Relaxed structures from a DFT study of one He atom on free-standing monolayer 1H-MoS2 with a hole of one ring (three Mo and three S columns)

They can include metastable forms, forms that only their symmetry keeps from distorting, and reference structures, such as a clean host or a free molecule. Many lattices were held, and may come from another functional. Learned potentials proposed many of the starting structures, and made any amorphous part.

A sheet (1 He, 24 Mo and 48 S atoms), relaxed in r2SCAN+rVV10:
73
Lattice="14.2902 8.2505 0 -14.2902 8.2505 0 0 0 17" pbc="T T F"
S -0.004 3.456 5.939
S -3.159 3.599 5.896
S 3.146 3.601 5.896
S 6.353 3.667 5.901
S -7.993 6.434 5.902
S -4.774 6.405 5.894
S -1.588 6.359 5.903
S 1.577 6.362 5.902
S 4.761 6.407 5.895
S 7.978 6.435 5.903
S 11.287 6.523 5.938
S -9.6 9.174 5.899
S -6.36 9.171 5.892
S -3.173 9.161 5.892
S -0.006 9.154 5.9
S 3.162 9.162 5.895
S 6.345 9.172 5.895
S 9.581 9.175 5.899
S -4.725 11.947 5.903
S 4.712 11.946 5.905
S 7.923 11.918 5.902
S -1.551 11.964 5.893
S 1.541 11.961 5.894
S 2.984 14.772 5.943
Mo 1.545 4.483 7.449
Mo -6.371 7.334 7.45
Mo -3.177 7.316 7.449
Mo -0.005 7.302 7.449
Mo -4.759 10.091 7.449
Mo -1.593 10.095 7.449
Mo -3.108 12.913 7.449
Mo 3.158 1.827 7.451
Mo -1.557 4.479 7.45
Mo -4.756 4.571 7.451
Mo 4.744 4.572 7.451
Mo 7.957 4.595 7.451
Mo -9.636 7.344 7.451
Mo 3.165 7.316 7.451
Mo 6.356 7.334 7.452
Mo 9.621 7.347 7.452
Mo -7.957 10.072 7.45
Mo 1.582 10.094 7.451
Mo 4.746 10.091 7.452
Mo 7.94 10.073 7.452
Mo 11.114 10.077 7.453
Mo -0.003 12.834 7.45
Mo 6.32 12.846 7.451
Mo 3.095 12.91 7.452
S -0.004 3.456 8.961
S -3.159 3.601 9.006
S 3.146 3.602 9.004
S 6.353 3.667 9
S -7.992 6.435 8.999
S -4.773 6.406 9.006
S -1.587 6.36 8.996
S 1.576 6.361 8.997
S 4.76 6.406 9.008
S 7.979 6.434 9
S 11.289 6.523 8.962
S -9.599 9.174 9.003
S -6.36 9.171 9.007
S -3.173 9.162 9.005
S -0.007 9.153 8.999
S 3.16 9.161 9.008
S 6.345 9.171 9.009
S 9.58 9.174 9.006
S -4.724 11.946 8.997
S 4.713 11.947 8.998
S 7.924 11.919 9.001
S -1.551 11.963 9.005
S 1.54 11.962 9.008
S 2.992 14.768 8.965
He 0.462 0.283 11.108

A sheet (1 He, 24 Mo and 48 S atoms), relaxed in r2SCAN+rVV10:
73
Lattice="14.2902 8.2505 0 -14.2902 8.2505 0 0 0 17" pbc="T T F"
S -3.155 3.604 5.917
S 3.151 3.604 5.92
S 6.359 3.671 5.925
S -7.986 6.437 5.926
S -4.769 6.409 5.918
S -1.583 6.362 5.928
S 1.581 6.366 5.925
S 4.768 6.411 5.917
S 7.988 6.438 5.927
S -9.592 9.177 5.92
S -6.355 9.174 5.918
S -3.17 9.165 5.918
S -0.002 9.158 5.925
S 3.166 9.167 5.918
S 6.352 9.174 5.918
S 9.588 9.177 5.92
S -4.721 11.949 5.927
S 7.929 11.92 5.925
S -1.55 11.966 5.92
S 1.542 11.97 5.918
S 4.718 11.95 5.928
S 0.001 3.459 5.961
S -11.294 6.524 5.962
S 11.297 6.522 5.963
Mo -3.172 1.831 7.474
Mo 3.165 1.826 7.473
Mo -1.556 4.479 7.473
Mo 1.548 4.487 7.473
Mo -7.964 4.598 7.474
Mo -4.752 4.574 7.474
Mo 4.75 4.577 7.474
Mo 7.963 4.598 7.475
Mo -9.629 7.348 7.474
Mo -6.365 7.336 7.474
Mo -3.173 7.319 7.474
Mo 0 7.305 7.474
Mo 3.171 7.32 7.474
Mo 6.364 7.337 7.474
Mo 9.63 7.353 7.475
Mo -7.951 10.076 7.474
Mo -4.755 10.094 7.475
Mo -1.591 10.096 7.475
Mo 1.585 10.1 7.474
Mo 4.752 10.095 7.474
Mo 7.948 10.075 7.474
Mo -0.001 12.842 7.475
Mo -3.109 12.915 7.475
Mo 3.102 12.916 7.474
S 0.001 3.458 8.985
S -3.154 3.604 9.03
S 3.151 3.604 9.026
S 6.358 3.671 9.023
S -7.986 6.437 9.023
S -4.769 6.409 9.03
S -1.583 6.362 9.02
S 1.581 6.366 9.022
S 4.767 6.41 9.031
S 7.987 6.438 9.022
S -11.294 6.524 8.986
S 11.296 6.522 8.987
S -9.593 9.177 9.027
S -6.355 9.174 9.031
S -3.17 9.164 9.032
S -0.002 9.157 9.024
S 3.166 9.167 9.03
S 6.352 9.174 9.031
S 9.588 9.177 9.029
S -4.722 11.949 9.022
S 7.929 11.921 9.023
S -1.549 11.966 9.029
S 1.543 11.969 9.03
S 4.718 11.95 9.021
He 0.072 0.093 11.083

A sheet (1 He, 24 Mo and 48 S atoms), relaxed in r2SCAN+rVV10:
73
Lattice="14.2902 8.2505 0 -14.2902 8.2505 0 0 0 17" pbc="T T F"
He -13.925 8.443 5.923
S -0.006 3.455 8.012
S -3.156 3.6 7.967
S 3.147 3.603 7.965
S 6.354 3.669 7.971
S -7.992 6.436 7.97
S -4.772 6.407 7.962
S -1.587 6.362 7.972
S 1.576 6.361 7.973
S 4.762 6.408 7.963
S 7.98 6.436 7.971
S -11.302 6.524 8.008
S 11.291 6.525 8.01
S -9.595 9.176 7.966
S -6.357 9.173 7.961
S -3.172 9.164 7.963
S -0.005 9.156 7.97
S 3.163 9.164 7.963
S 6.348 9.173 7.962
S 9.586 9.175 7.967
S -4.723 11.949 7.973
S 4.714 11.949 7.972
S 7.926 11.919 7.97
S -1.551 11.966 7.963
S 1.541 11.965 7.963
Mo 3.164 1.83 9.521
Mo -1.555 4.483 9.521
Mo 1.548 4.481 9.522
Mo -4.755 4.573 9.519
Mo 4.745 4.574 9.52
Mo 7.958 4.597 9.52
Mo -9.634 7.349 9.519
Mo -6.369 7.335 9.519
Mo -3.176 7.317 9.519
Mo -0.005 7.304 9.52
Mo 3.166 7.318 9.52
Mo 6.359 7.336 9.519
Mo 9.623 7.346 9.52
Mo -7.953 10.074 9.519
Mo -4.758 10.093 9.519
Mo -1.593 10.097 9.519
Mo 1.583 10.096 9.519
Mo 4.748 10.093 9.519
Mo 7.944 10.074 9.519
Mo 11.12 10.075 9.521
Mo -0.006 12.836 9.519
Mo 6.321 12.848 9.519
Mo -3.106 12.914 9.52
Mo 3.098 12.914 9.519
S -0.006 3.46 11.035
S -11.301 6.523 11.031
S 11.288 6.524 11.032
S -3.158 3.601 11.074
S 3.148 3.603 11.077
S 6.355 3.668 11.069
S -7.991 6.436 11.067
S -4.773 6.408 11.076
S -1.587 6.364 11.068
S 1.577 6.363 11.068
S 4.763 6.408 11.076
S 7.98 6.436 11.068
S -9.593 9.175 11.074
S -6.357 9.172 11.076
S -3.173 9.164 11.075
S -0.005 9.157 11.069
S 3.163 9.164 11.076
S 6.348 9.173 11.076
S 9.585 9.175 11.072
S -4.724 11.949 11.065
S 4.714 11.949 11.065
S 7.925 11.92 11.068
S -1.551 11.966 11.077
S 1.541 11.965 11.075
